Computed values

| Crystal | Space group | System | Method | Result |
|---|---|---|---|---|
| aluminium oxide | - | Al recoil, corundum-type, 6-fold O coordination, 190-atom cell, T = 0 K, launched along [0.05 0.95 -1 -0.04] at 38° to the vector to a bonded neighbor, aimed to pass 0.8 Å from the O atom 4.3 Å ahead | r²SCAN molecular dynamics | greatest kinetic energy of any other atom (after a recoil of 11.9 eV) 1.9 eV; greatest kinetic energy of any other atom (after a recoil of 14.3 eV) 2.2 eV; greatest kinetic energy of any other atom (after a recoil of 15.7 eV) 2.5 eV; greatest kinetic energy of any other atom (after a recoil of 17.2 eV) 2.7 eV |
| GaAs | F-43m | recoiling As atom, bonded to 4 Ga, 144-atom cell at 0 K, kicked along [-0.2 -1 -0.57], 29° from pointing at a bonded neighbour, on a line that passes 1.2 Å from the Ga atom 2.1 Å ahead | r²SCAN molecular dynamics | greatest kinetic energy of any other atom (after a recoil of 6.91 eV) 2.5 eV; greatest kinetic energy of any other atom (after a recoil of 8.29 eV) 3.0 eV; greatest kinetic energy of any other atom (after a recoil of 9.95 eV) 3.5 eV; greatest kinetic energy of any other atom (after a recoil of 11.9 eV) 4.2 eV; greatest kinetic energy of any other atom (after a recoil of 14.3 eV) 4.9 eV; greatest kinetic energy of any other atom (after a recoil of 17.2 eV) 5.8 eV |
| carbon | Fd-3m, no. 227 | C recoil, PKA coordinated by 4 C, 184-atom supercell, 0 K, recoil direction [-1 -0.48 0.9], 16° from the direction to a bonded neighbor, impact parameter 0.4 Å with the C atom 1.5 Å ahead | r²SCAN molecular dynamics | greatest kinetic energy of any other atom (after a recoil of 11.9 eV) 4.2 eV; greatest kinetic energy of any other atom (after a recoil of 20.6 eV) 8.4 eV; greatest kinetic energy of any other atom (after a recoil of 24.8 eV) 10.7 eV; greatest kinetic energy of any other atom (after a recoil of 29.7 eV) 13.1 eV; greatest kinetic energy of any other atom (after a recoil of 35.7 eV) 16.4 eV; greatest kinetic energy of any other atom (after a recoil of 42.8 eV) 20.2 eV |